{"compound": "Ga4AlPN6", "space_group": "R3", "method": "DFT (PBEsol)", "CBM effective mass [m_0]": 0.49}
{"compound": "hexagonal boron nitride", "system": "uniaxial strain ∥ [1-100]: -3.6%, transverse dimensions constant", "lab value": "unstrained BN (hexagonal, P63/mmc): band gap 6.4 eV (approximate)", "method": "GW (G0W0 from PBE)", "computed band gap [eV]": 5.3}
{"compound": "Li2InAlSSe3", "space_group": "P1", "method": "r2SCAN meta-GGA", "computed minimum direct band gap [eV]": 2.886}
{"compound": "BaCuPS4", "space_group": "I-4", "method": "DFT (PBEsol)", "cell volume per atom [Å³ per atom]": 25}
{"compound": "Sc2GeTe", "space_group": "P3m1", "system": "P3m1 order with 38% unlike pairs", "method": "r2SCAN meta-GGA", "crystal density [g/cm^3]": 5.044, "⟨dNN⟩ [Å]": 2.825, "cell length a [Å]": 4.004, "lattice parameter c [Å]": 27.53}
{"compound": "higher manganese silicide Mn4Si7", "system": "under uniaxial strain of -1.6% in the [001] direction", "method": "TM", "remark": "doubtful: the cell isn't fully relaxed", "mh* (harmonic average over directions) [m_0]": 1.903, "E(ε) − E(0) [meV/atom]": 3.954, "uniaxial stress (tension positive) [GPa]": -6.388}
{"compound": "Co2NiSn", "space_group": "P4/mmm", "method": "r2SCAN meta-GGA", "magnetization M [μB/atom]": 0.8}
{"compound": "TaPt2Se3Te3", "space_group": "Cm", "system": "2 GPa", "method": "rVV10", "electronic DOS in a window of about ±0.2 eV centered on the Fermi energy [states/eV per atom]": 0.518}